Simulation summary

crystal & space group & case & theory & remark & result \\
\hline
GeTe & R3m & polar rhombohedral structure, in biaxial tension in (11-20), equal strains in the plane, free along its normal & DFT-r2SCAN & past the first instability in r2SCAN & in-plane normal stress (along [1-100], at the highest stress, positive in tension) 5.59 GPa; in-plane normal stress (perpendicular to [1-100] in the plane, at the highest stress, positive in tension) 1.61 GPa; shortest Ge-Te distance (among the unstrained crystal's neighbours, at the highest stress) 2.76 Å; longest Ge-Te distance (among the unstrained crystal's neighbours, at the highest stress) 3.85 Å \\
PtAl$_2$ (platinum dialuminide) & Fm-3m, No. 225 & cubic fluorite phase, isotropic in-plane tensile strain in (110), stress-free along the normal & DFT-r2SCAN & past the first instability in r2SCAN & in-plane normal stress (along [001], at the highest stress, positive in tension) 3.42 GPa; in-plane normal stress (perpendicular to [001] in the plane, at the highest stress, positive in tension) 7.50 GPa; shortest Al-Al distance (among the unstrained crystal's neighbours, at the highest stress) 2.85 Å; longest Al-Al distance (among the unstrained crystal's neighbours, at the highest stress) 3.35 Å; shortest Pt-Al distance (among the unstrained crystal's neighbours, at the highest stress) 2.56 Å; longest Pt-Al distance (among the unstrained crystal's neighbours, at the highest stress) 2.61 Å \\
RuSi (ruthenium monosilicide) & Pm-3m, No. 221 & biaxial tension, ε$_{xx}$ = ε$_{yy}$, σ$_{zz}$ = 0, z ⊥ (110) & DFT-r2SCAN & run without spin, though a magnetic state lies lower at the highest stress; past the first instability in r2SCAN & in-plane normal stress (along [001], at the highest stress, positive in tension) 28.2 GPa; in-plane normal stress (perpendicular to [001] in the plane, at the highest stress, positive in tension) 22.8 GPa; shortest Ru-Si distance (among the unstrained crystal's neighbours, at the highest stress) 2.47 Å; longest Ru-Si distance (among the unstrained crystal's neighbours, at the highest stress) 2.83 Å; shortest Ru-Ru distance (among the unstrained crystal's neighbours, at the highest stress) 2.96 Å; longest Ru-Ru distance (among the unstrained crystal's neighbours, at the highest stress) 3.26 Å \\
ZrN (zirconium mononitride) & Fm-3m, No. 225 & biaxial tension, ε$_{xx}$ = ε$_{yy}$, σ$_{zz}$ = 0, z ⊥ (111) & DFT-r2SCAN & past the first instability in r2SCAN & in-plane normal stress (along [1-10], at the highest stress, positive in tension) 46.8 GPa; in-plane normal stress (perpendicular to [1-10] in the plane, at the highest stress, positive in tension) 46.8 GPa; shortest Zr-N distance (among the unstrained crystal's neighbours, at the highest stress) 2.48 Å; longest Zr-N distance (among the unstrained crystal's neighbours, at the highest stress) 2.48 Å \\